First-principles data

crystal  functional  remark  step-foot adsorption energy, E_ads = E(slab+atom) − E(slab) − E(atom) [eV]
single Sb adatom at a square-microfacet (A-type) step on the Ag(111) surface  r2SCAN+rVV10  not checked against measurements  -3.636
adsorbed Mg monomer at a type-B step (triangular microfacet) on Al(111)  RPBE  the same calculation in r2SCAN+rVV10 missed its lab check on metal adatoms  -1.251